{"compound": "VFeSb", "space_group": "F-43m", "method": "revTPSS", "calculated smallest direct gap [eV]": 1.075}
{"compound": "CaZnCu4 intermetallic", "space_group": "P-6m2", "method": "MACE-MPA-0 (machine-learned potential)", "shear modulus (Hill average) [GPa]": 35.60, "Young's modulus (Hill average) [GPa]": 92.69, "highest zone-centre vibration of the computed cell [cm⁻¹]": 229.7, "energy of mixing from CaCu5 and CaZn5 in the P6/mmm structure [meV/atom]": -5.363, "Poisson's ratio (Hill average)": 0.302, "longitudinal speed of sound in a polycrystal [km/s]": 4.458}
{"compound": "B3 aluminum arsenide(110) slab", "system": "t_film = 4.1 Å", "experimental value": "bulk AlAs (F-43m): smallest direct gap = 3.0 eV (300 K)", "method": "r2SCAN meta-GGA", "calculated smallest direct gap [eV]": 2.518}
{"compound": "TiTaC2", "space_group": "P4/mmm", "method": "DFT-LDA", "remark": "doubtful: it includes the strain energy of another functional's geometry", "formation energy [eV/atom]": -0.85}
{"compound": "SiSn", "space_group": "R-3m", "system": "(0001) surface, 13.7 Å film, hydrogen-capped", "method": "PBE+D3", "ionization energy [eV]": 4.44}
{"compound": "Ga3PAs2", "space_group": "Imm2", "system": "(100) surface, 3.9 Å film", "method": "DFT (PBEsol)", "surface energy [J/m2]": 0.60}
{"compound": "LiGaO2", "space_group": "Pna21", "system": "(100) surface, 13.5 Å film", "method": "DFT-LDA", "ionization energy [eV]": 6.04}
{"compound": "BeCd3S2Se2", "space_group": "P3m1", "system": "neutral Cd vacancy (next to 4 Se), 32-atom cell", "method": "r2SCAN meta-GGA", "remark": "doubtful: the moment doesn't fit the electron count, so bands are partly filled on this k-mesh", "net spin moment of the cell [μB]": 1.557, "largest spin moment on one atom [μB]": 0.426}
{"compound": "GeSb2STe3", "space_group": "R3m", "system": "sheet, 1 layer", "method": "r²SCAN+rVV10", "remark": "doubtful: it includes the strain energy of another functional's geometry", "formation energy [eV/atom]": -0.07}
{"compound": "GeSiO4(110) slab", "space_group": "C2221", "system": "t_film = 10.0 Å", "method": "PBE0@PBE", "ionization energy [eV]": 9.81}
{"compound": "BiVP2Br2", "space_group": "Pm", "system": "sheet, 1 layer", "method": "HSEsol", "remark": "doubtful: this k-mesh is coarse for a metal", "work function [eV]": 6.15}
{"compound": "vacancy-ordered double perovskite cesium hexabromostannate(111) slab", "space_group": "Fm-3m", "system": "t_film = 18.7 Å", "method": "HSE06@PBE", "ionization energy [eV]": 7.07}
{"compound": "lead fluoride", "space_group": "Fm-3m", "experimental value": "a = 5.94 Å (β, fluorite), density = 7.66 g/cm³ (CaF2 type)", "method": "DFT (PBEsol)", "lattice constant a [Å]": 5.893, "density [g/cm³]": 7.959, "mean distance to the nearest neighbour [Å]": 2.552, "shortest distance between two atoms [Å]": 2.552}
{"compound": "Au3CuSn4 intermetallic", "space_group": "C2/m", "system": "(100) surface, t_film = 10.8 Å", "method": "PET-MAD-S 1.6 (machine-learned potential)", "surface energy [J/m2]": 0.89}
{"compound": "Al6Te3SeS2", "system": "2D form", "method": "DFT (PBEsol)", "remark": "doubtful", "electron affinity [eV]": 3.82}
{"compound": "NiCu4Al5 intermetallic", "space_group": "Cm", "system": "(010) surface, t_film = 4.1 Å", "method": "r2SCAN meta-GGA", "remark": "doubtful", "density of states within about 0.2 eV of the Fermi level [states/eV per atom]": 0.388}
{"compound": "CaS", "space_group": "F-43m", "system": "P substituting for S, 1 in 16", "method": "DFT (PBE)", "net spin moment of the cell [μB]": 0.995, "largest spin moment on one atom [μB]": 0.314}
{"compound": "Al2Cu intermetallic", "system": "thin (101)-oriented layer, roughly 10 Å in thickness, outermost Cu sites occupied by Ru", "method": "DFT (PBE)", "mean distance to the nearest neighbour [Å]": 2.477, "height between the outermost atoms [Å]": 8.408, "distance from a replaced site to the nearest atom of the rest of the film [Å]": 2.462}
{"compound": "Sn2CGe", "space_group": "P3m1", "system": "(11-20) surface, 3.9 Å film", "method": "SevenNet-l3i5 (machine-learned potential)", "surface energy [J/m2]": 0.48}
{"compound": "TaNb3N4", "space_group": "P-6m2", "method": "SevenNet-0 (machine-learned potential)", "lowest optical phonon at the zone centre (negative if imaginary) [cm⁻¹]": 75.22}
{"compound": "Mg6CdZnO8", "space_group": "P4/mmm", "system": "neutral Mg vacancy (site 3 of 3), 32-atom cell, from the pure elements", "method": "DFT (PBE)", "formation energy [eV]": 7.04}
{"compound": "tin diselenide", "system": "Zr_Sn center in a sheet, site fraction 1/12", "method": "DFT (PBEsol)", "substitution energy [eV]": -2.32}
{"compound": "Ga4AlP5", "space_group": "Cm", "system": "Si substituting for P (site 4 of 5), 1 in 15", "method": "DFT (PBEsol)", "substitution energy [eV]": 2.31}
{"compound": "Hf2TiCN2", "space_group": "P3m1", "system": "P_C center, site fraction 1/4", "method": "DFT (PBE)", "remark": "doubtful: it includes the strain energy of another functional's geometry", "substitution energy [eV]": 1.30}